DFT results

RPBE//r2SCAN+rVV10 predicts that a neutral Ge atom on In's site in H-covered InP(001)-2×2 (one H on each dimer, 1.39 nm² cell) (remark: r2SCAN+rVV10 missed its lab check) has a segregation energy from the tenth atomic layer to the fourth atomic layer (negative if favourable) of -0.27 eV, a segregation energy from the tenth atomic layer to the sixth atomic layer (negative if favourable) of -0.06 eV and a segregation energy from the tenth atomic layer to the eighth atomic layer (negative if favourable) of -0.01 eV.